MACE-MPA-0+D3(BJ) (machine-learned potential) run on triclinic SnZr2Se3S3 in P1, No. 1 finished: heat of formation = -1.11 eV/atom